Relaxed structures from a DFT study of Si on Al's site at the As core of the 90° Shockley partial in AlAs (F-43m)

They can include metastable forms and reference structures, such as a clean host or a free molecule. Learned potentials proposed many of the starting structures, and made any amorphous part.

The host after the guest has left (288 Al and 288 As atoms), relaxed in r2SCAN:
576
Lattice="19.6482 -19.728 0.0167 22.0094 19.728 -0.0284 0 0 16.0645" pbc="T T T"
As 15.613 -13.646 0.031
As 22.615 -13.554 0.028
Al 17.944 -12.788 0.036
Al 24.9 -12.675 0.011
As 10.975 -10.278 0.023
As 17.959 -10.313 0.021
Al 13.313 -9.463 0.011
Al 20.287 -9.473 0.015
As 20.356 -7.008 0.006
Al 15.725 -6.191 0.006
Al 8.63 -6.114 0.029
As 15.866 -3.721 -0.001
As 8.559 -3.638 0.043
Al 3.839 -2.864 0.05
As 18.572 -0.45 -0.005
As 25.445 -0.399 0
Al 20.917 0.405 -0.002
Al 27.78 0.442 0.003
As 7.606 2.904 0.014
As 28.129 2.894 -0.013
Al 37.679 3.591 0.017
Al 23.509 3.704 -0.009
As 23.623 6.164 -0.014
As 30.591 6.174 -0.01
Al 25.953 6.996 -0.005
Al 32.947 6.951 -0.003
As 25.998 9.464 -0.004
Al 21.372 10.248 -0.01
Al 28.325 10.293 0.002
As 21.351 12.7 0.006
As 28.316 12.767 0.005
Al 23.648 13.554 0.004
As 23.549 16.012 0.023
As 20.413 -16.862 0.059
Al 22.705 -16.013 0.052
As 3.482 -0.415 0.137
Al 1.139 0.414 0.106
Al 8.024 0.455 0.086
Al 18.903 16.843 0.051
As 37.982 -0.478 0.221
Al 31.356 0.37 1.725
As 32.985 -3.933 1.912
As 12.251 -3.62 1.91
As 28.986 -0.403 1.948
Al 11.006 0.659 1.871
As 31.723 2.815 1.943
As 16.938 -16.878 2.049
As 19.151 -13.571 2.04
As 26.047 -13.498 2.006
Al 14.452 -12.794 2.036
Al 21.462 -12.735 2.034
As 14.471 -10.303 2.026
As 21.458 -10.275 2.02
As 28.334 -10.234 1.987
Al 16.808 -9.475 2.03
Al 30.649 -9.475 1.986
Al 9.818 -9.416 2.035
Al 23.766 -9.425 2.012
As 16.87 -6.999 2.027
As 23.832 -6.97 2
As 30.661 -7.044 1.978
As 9.837 -6.916 2.038
Al 32.979 -6.338 1.958
Al 19.215 -6.18 2.015
Al 12.191 -6.115 1.978
Al 26.148 -6.13 1.986
As 19.358 -3.716 2.015
As 26.293 -3.676 1.978
Al 35.223 -3.074 2.032
Al 14.674 -2.895 1.976
Al 21.711 -2.873 2.006
Al 28.623 -2.849 1.951
As 15.088 -0.434 2.023
As 22.012 -0.421 2.019
Al 17.472 0.403 1.995
Al 24.371 0.428 2.027
As 4.209 2.883 2.043
As 17.718 2.851 1.986
As 24.651 2.882 2.001
As 10.883 3.045 1.987
Al 34.142 3.552 1.967
Al 20.047 3.685 1.988
Al 27.013 3.699 2.02
Al 6.458 3.788 2.005
Al 13.208 3.787 2.028
As 20.159 6.139 1.984
As 34.129 6.064 1.992
As 13.263 6.216 1.985
As 27.109 6.17 2.006
Al 15.586 6.973 1.988
Al 22.477 6.984 1.994
Al 29.455 6.976 2.022
Al 8.685 7.061 1.966
As 15.607 9.41 1.977
As 22.525 9.443 1.999
As 29.499 9.463 2.013
Al 17.913 10.222 1.979
Al 24.839 10.291 2.004
As 17.895 12.668 1.975
As 24.827 12.756 2.015
Al 20.179 13.523 2.003
Al 27.143 13.602 2.017
As 20.086 15.977 2.022
Al 22.354 16.842 2.024
Al 19.246 -16.031 2.059
As 5.058 -3.656 2.064
Al 7.377 -2.783 2.086
Al 4.669 0.446 2.109
Al 39.323 0.393 2.06
As 22.015 19.294 2.05
As 7.085 -0.32 2.211
As 34.839 -0.657 2.309
As 32.565 -0.627 3.579
Al 31.969 -3.018 3.902
As 11.773 -0.441 3.875
As 15.673 -13.57 4.046
As 22.619 -13.555 4.044
Al 17.994 -12.747 4.049
Al 24.912 -12.706 4.034
As 10.984 -10.288 4.033
As 17.987 -10.283 4.035
As 24.905 -10.252 4.018
Al 20.31 -9.455 4.028
Al 13.312 -9.435 4.029
Al 27.208 -9.418 4.002
As 20.376 -6.994 4.016
As 27.255 -6.972 3.995
As 13.345 -6.937 4.016
Al 29.568 -6.176 3.984
Al 15.704 -6.149 4.027
Al 22.7 -6.148 4.008
As 36.367 -3.837 4.029
As 15.803 -3.667 4.029
As 22.857 -3.693 3.999
As 29.645 -3.728 3.975
Al 18.198 -2.885 4.014
Al 11.161 -2.848 3.982
Al 25.194 -2.84 3.994
As 18.496 -0.432 4.043
As 25.566 -0.4 3.995
Al 20.866 0.406 4.013
As 28.203 2.846 4.008
As 35.463 2.839 3.973
As 14.303 2.885 3.999
As 21.168 2.856 3.994
As 7.516 3.037 4.05
Al 30.608 3.578 4.005
Al 16.62 3.689 4.003
Al 23.505 3.707 4
Al 37.779 3.695 4.023
As 16.708 6.135 3.991
As 30.636 6.085 4.014
As 23.625 6.169 3.998
As 9.826 6.293 3.979
Al 32.97 6.939 3.999
Al 12.138 7.04 3.999
Al 19.022 6.955 3.991
Al 25.954 7.011 4.003
As 19.06 9.404 3.984
As 12.149 9.47 3.984
As 26.012 9.484 4.009
Al 14.468 10.221 3.988
Al 21.36 10.255 4.002
Al 28.342 10.326 4.012
As 14.466 12.652 3.977
As 21.337 12.712 4.011
As 28.357 12.815 4.021
Al 16.762 13.455 3.996
Al 23.634 13.558 4.018
As 23.525 16.017 4.035
Al 18.949 16.817 4.032
As 20.414 -16.853 4.075
Al 22.711 -16.013 4.072
Al 8.679 -6.028 4.053
As 8.696 -3.503 4.077
Al 3.808 -2.862 4.063
As 3.462 -0.409 4.067
As 38.372 -0.446 4.122
Al 1.124 0.424 4.072
Al 14.057 0.445 4.074
Al 27.982 0.371 4.068
Al 36.088 0.429 4.061
Al 9.787 3.871 4.054
Al 8.004 0.647 4.347
Al 10.306 0.635 5.514
Al 32.652 0.326 5.942
As 14.488 -10.276 6.036
As 21.457 -10.276 6.039
As 28.336 -10.229 6.014
Al 16.824 -9.46 6.039
Al 30.65 -9.454 6.009
Al 9.819 -9.414 6.034
Al 23.763 -9.427 6.024
As 16.882 -6.99 6.022
As 23.826 -6.973 6.016
As 30.666 -7.018 6.001
Al 32.975 -6.258 5.994
Al 19.225 -6.174 6.02
Al 12.191 -6.096 6.045
Al 26.141 -6.135 6.004
As 32.97 -3.82 5.981
As 19.368 -3.714 6.006
As 26.287 -3.687 5.997
Al 21.719 -2.872 6
Al 35.215 -2.932 5.985
Al 28.599 -2.799 5.985
As 29.241 -0.45 5.998
As 35.022 -0.464 5.981
As 22.038 -0.423 5.986
Al 24.389 0.42 5.974
As 31.922 2.738 5.983
As 17.724 2.845 6.006
As 24.659 2.88 5.993
As 10.949 2.967 5.98
Al 34.248 3.649 5.99
Al 20.045 3.676 6
Al 27.02 3.702 5.986
Al 13.234 3.762 6.015
As 20.162 6.131 5.995
As 34.172 6.131 6.007
As 13.27 6.202 5.994
As 27.111 6.173 6
Al 15.586 6.969 6.001
Al 22.473 6.981 6.003
Al 29.458 6.974 5.994
Al 8.682 7.061 6.003
As 15.613 9.406 5.99
As 22.519 9.44 6.007
As 29.501 9.461 6.01
Al 17.922 10.205 5.996
Al 24.83 10.283 6.014
As 17.913 12.644 5.991
As 24.806 12.745 6.025
Al 20.185 13.529 6.021
Al 27.12 13.579 6.025
As 20.091 15.988 6.044
As 16.94 -16.859 6.093
Al 19.254 -16.031 6.092
As 19.158 -13.569 6.064
As 26.038 -13.501 6.061
Al 14.489 -12.754 6.051
Al 21.466 -12.737 6.056
As 9.84 -6.917 6.052
As 5.007 -3.692 6.066
As 12.25 -3.598 6.061
Al 7.311 -2.807 6.078
Al 14.665 -2.822 6.064
Al 4.434 0.423 6.142
Al 17.362 0.403 6.065
Al 39.41 0.428 6.137
As 4.172 2.883 6.083
Al 6.435 3.78 6.085
Al 22.363 16.847 6.054
As 22.087 19.309 6.099
As 6.721 -0.404 6.168
As 14.972 -0.366 6.176
As 10.179 -0.414 7.764
Al 27.892 0.376 7.866
Al 36.007 0.447 7.938
Al 30.581 3.597 7.947
As 10.977 -10.269 8.044
As 24.889 -10.239 8.04
Al 13.319 -9.456 8.047
Al 20.304 -9.457 8.046
Al 27.196 -9.419 8.021
As 13.376 -6.974 8.028
As 20.365 -6.995 8.034
As 27.238 -6.977 8.018
Al 15.729 -6.174 8.035
Al 22.69 -6.153 8.024
Al 29.55 -6.193 8.014
As 29.604 -3.753 8.002
As 36.341 -3.842 7.957
As 15.868 -3.711 8.02
As 22.835 -3.696 8.014
Al 31.916 -3.05 8.038
Al 18.238 -2.892 8.02
Al 10.833 -2.8 7.972
Al 25.17 -2.846 7.994
As 18.598 -0.448 7.994
As 25.504 -0.402 7.978
Al 20.928 0.405 7.992
As 28.181 2.848 7.971
As 21.181 2.858 8.004
As 35.433 2.861 8.033
As 14.387 3.01 8.015
Al 16.675 3.749 8.014
Al 23.512 3.702 7.997
Al 9.843 3.802 7.992
As 30.624 6.1 7.981
As 9.829 6.241 7.994
As 16.745 6.183 8.006
As 23.622 6.163 8.008
Al 12.135 7.021 8.002
Al 19.052 6.97 8.005
Al 25.95 6.994 8.006
Al 32.953 6.966 7.996
As 19.084 9.408 7.997
As 12.143 9.456 7.996
As 25.992 9.459 8.019
Al 14.463 10.209 7.993
Al 21.376 10.261 8.017
Al 28.318 10.284 8.018
As 14.457 12.642 7.983
As 21.349 12.716 8.025
As 28.299 12.752 8.032
Al 16.751 13.445 7.979
Al 23.643 13.564 8.04
Al 18.918 16.804 8.046
As 20.385 -16.866 8.126
Al 22.682 -16.023 8.107
As 15.664 -13.57 8.075
As 22.603 -13.562 8.073
Al 17.987 -12.75 8.072
Al 24.889 -12.685 8.057
As 17.98 -10.284 8.053
Al 8.609 -6.134 8.063
As 8.517 -3.672 8.083
Al 3.818 -2.859 8.096
As 38.282 -0.459 8.135
Al 7.891 0.418 8.138
As 7.598 2.893 8.052
Al 37.755 3.694 8.072
As 23.53 16.024 8.068
As 3.419 -0.414 8.207
Al 1.065 0.409 8.202
As 32.417 -0.641 8.288
Al 13.951 0.614 8.275
Al 11.638 0.626 9.421
As 34.62 -0.67 9.557
As 12.268 -3.586 9.912
Al 35.172 -3.074 9.929
As 26.043 -13.511 10.046
As 28.326 -10.243 10.024
Al 30.639 -9.482 10.023
As 30.645 -7.053 10.022
As 23.812 -6.978 10.038
Al 32.965 -6.355 10.03
Al 19.214 -6.183 10.044
Al 12.197 -6.082 10.002
Al 26.126 -6.139 10.027
As 32.945 -3.947 10.037
As 19.362 -3.719 10.036
As 26.249 -3.686 10.019
Al 21.712 -2.872 10.024
Al 28.57 -2.867 10.016
Al 14.713 -2.843 10.007
As 15.286 -0.444 10.04
As 22.03 -0.421 10.012
As 28.818 -0.411 9.989
Al 17.563 0.393 10.026
Al 24.378 0.427 9.989
As 17.761 2.85 10.013
As 31.67 2.833 10.009
As 10.945 2.947 9.976
As 24.654 2.882 10.004
Al 34.079 3.628 9.993
Al 20.069 3.686 10.019
Al 27.014 3.696 9.979
Al 6.453 3.771 10.034
Al 13.209 3.815 9.987
As 20.175 6.141 10.017
As 34.1 6.114 10.009
As 13.279 6.242 10.017
As 27.112 6.168 10.007
Al 15.596 6.979 10.009
Al 22.486 6.986 10.02
Al 29.457 6.974 9.993
Al 8.683 7.051 9.996
As 15.615 9.412 10.003
As 22.526 9.446 10.027
As 29.502 9.462 10.018
Al 17.926 10.195 9.998
Al 24.839 10.288 10.031
As 17.914 12.627 9.973
As 24.819 12.753 10.048
Al 20.181 13.512 10.031
Al 27.135 13.594 10.048
As 20.077 15.969 10.049
As 16.888 -16.899 10.143
Al 19.219 -16.057 10.136
As 19.128 -13.594 10.09
Al 14.441 -12.798 10.079
Al 21.443 -12.75 10.08
As 14.469 -10.306 10.066
As 21.443 -10.288 10.059
Al 16.806 -9.48 10.063
Al 9.82 -9.411 10.059
Al 23.752 -9.434 10.051
As 16.872 -7.006 10.052
As 9.846 -6.912 10.064
As 5.038 -3.668 10.102
Al 7.357 -2.795 10.127
Al 31.124 0.411 10.069
As 4.198 2.874 10.088
Al 22.337 16.841 10.08
Al 4.62 0.431 10.178
Al 39.152 0.377 10.232
As 21.895 19.286 10.188
As 7.007 -0.345 10.279
As 11.804 -0.388 11.737
Al 34.409 0.368 11.784
As 36.362 -3.921 11.907
Al 27.203 -9.42 12.036
As 27.246 -6.972 12.034
As 13.344 -6.933 12.04
Al 22.676 -6.162 12.044
Al 29.56 -6.177 12.028
As 15.827 -3.696 12.046
As 22.825 -3.703 12.036
As 29.637 -3.725 12.028
Al 18.218 -2.892 12.042
Al 25.154 -2.851 12.03
Al 31.944 -2.946 12.014
Al 11.204 -2.772 11.976
As 25.441 -0.399 12.028
Al 14.099 0.41 11.973
Al 20.943 0.406 12.042
Al 27.774 0.442 12.024
As 35.176 2.743 11.999
As 14.315 2.87 11.972
As 21.189 2.86 12.029
As 28.123 2.891 12.018
Al 16.623 3.679 12.003
Al 23.521 3.708 12.02
Al 30.493 3.695 12.015
Al 9.823 3.828 11.981
As 16.719 6.128 12.012
As 23.636 6.171 12.026
As 30.591 6.165 12.025
As 9.833 6.261 11.993
Al 12.135 7.035 12.016
Al 19.029 6.952 12.021
Al 25.965 7.007 12.021
Al 32.943 6.955 12.034
As 19.063 9.403 12.021
As 12.143 9.461 12.019
As 26.018 9.48 12.034
Al 14.467 10.184 12.018
Al 21.364 10.251 12.034
Al 28.348 10.324 12.029
As 14.469 12.603 12.013
As 21.333 12.709 12.048
As 28.367 12.814 12.044
Al 16.761 13.389 11.972
As 20.412 -16.867 12.133
Al 22.71 -16.02 12.113
As 15.584 -13.692 12.091
As 22.611 -13.563 12.085
Al 17.922 -12.815 12.09
Al 24.907 -12.711 12.065
As 10.975 -10.277 12.067
As 17.951 -10.335 12.07
As 24.899 -10.256 12.054
Al 20.278 -9.485 12.064
Al 13.305 -9.433 12.063
As 20.353 -7.017 12.051
Al 15.71 -6.167 12.056
Al 8.691 -6.019 12.075
As 8.729 -3.495 12.092
Al 3.802 -2.869 12.104
As 32.136 -0.483 12.062
As 18.612 -0.448 12.057
As 7.543 3.014 12.062
Al 37.612 3.531 12.093
Al 23.632 13.552 12.055
As 23.515 16.012 12.082
Al 18.941 16.705 12.098
As 3.435 -0.416 12.152
Al 1.075 0.406 12.175
Al 8.041 0.622 12.346
As 38.076 -0.614 12.384
Al 10.389 0.675 13.4
As 35.756 -0.647 13.53
Al 35.343 -3.063 13.918
Al 13.221 3.763 13.944
As 28.346 -10.231 14.04
Al 30.659 -9.45 14.04
As 30.687 -7.01 14.03
Al 33.003 -6.262 14.018
Al 26.129 -6.138 14.042
As 33.05 -3.822 13.986
As 19.36 -3.729 14.047
As 26.256 -3.684 14.04
Al 21.709 -2.879 14.047
Al 28.575 -2.855 14.039
As 15.107 -0.441 14.037
Al 17.49 0.402 14.045
Al 24.354 0.435 14.048
As 31.621 2.845 14.034
As 17.721 2.852 14.03
As 24.64 2.888 14.04
As 10.943 2.994 13.977
Al 34.027 3.578 14.036
Al 20.055 3.681 14.034
Al 26.987 3.723 14.038
As 20.164 6.136 14.032
As 34.092 6.078 14.048
As 13.276 6.197 14.014
As 27.102 6.189 14.04
Al 15.593 6.956 14.015
Al 22.483 6.978 14.036
Al 29.44 7.011 14.039
Al 8.696 7.056 14.01
As 15.62 9.386 14.02
As 22.523 9.437 14.041
As 29.495 9.489 14.047
Al 17.917 10.216 14.027
Al 24.839 10.275 14.045
As 17.895 12.661 14.021
As 16.887 -16.94 14.122
Al 19.205 -16.062 14.121
As 19.122 -13.599 14.096
As 26.052 -13.499 14.085
Al 14.425 -12.814 14.087
Al 21.439 -12.753 14.087
As 14.461 -10.32 14.066
As 21.44 -10.29 14.072
Al 16.798 -9.493 14.073
Al 9.82 -9.41 14.075
Al 23.75 -9.434 14.056
As 16.87 -7.019 14.058
As 23.813 -6.978 14.051
As 9.846 -6.91 14.082
Al 19.211 -6.192 14.058
Al 12.195 -6.089 14.067
As 5.034 -3.695 14.091
As 12.259 -3.586 14.071
Al 14.685 -2.894 14.077
Al 7.346 -2.821 14.087
As 22.027 -0.429 14.057
As 28.846 -0.403 14.051
Al 31.187 0.396 14.076
As 4.209 2.883 14.106
Al 6.466 3.783 14.085
As 24.817 12.738 14.056
Al 20.183 13.503 14.071
Al 27.133 13.573 14.052
As 20.077 15.95 14.124
Al 22.341 16.837 14.099
As 6.825 -0.409 14.216
Al 4.519 0.428 14.174
As 21.977 19.289 14.169
Al 39.234 0.332 14.325
As 32.584 -0.485 15.835
As 10.503 -0.337 15.811
Al 27.212 -9.405 16.045
As 27.269 -6.956 16.041
Al 29.587 -6.155 16.035
As 36.328 -3.819 16.036
As 29.711 -3.703 16.013
Al 32.03 -2.888 15.982
Al 10.893 -2.806 16.022
Al 35.293 0.23 15.997
Al 14.435 0.639 16.049
As 35.311 2.725 16.006
As 21.172 2.857 16.048
As 14.29 3.015 16.031
Al 16.654 3.729 16.04
Al 30.501 3.706 16.049
Al 9.829 3.83 15.977
As 16.719 6.164 16.039
As 9.833 6.256 16.022
Al 12.142 7.013 16.022
Al 19.035 6.968 16.039
As 12.149 9.446 16.027
As 19.066 9.415 16.038
Al 14.47 10.191 16.019
As 14.47 12.616 16.001
Al 16.744 13.466 16.029
As 24.903 -10.228 16.064
As 13.37 -6.978 16.055
Al 22.682 -6.161 16.062
As 22.826 -3.702 16.059
Al 18.239 -2.902 16.061
Al 25.158 -2.851 16.052
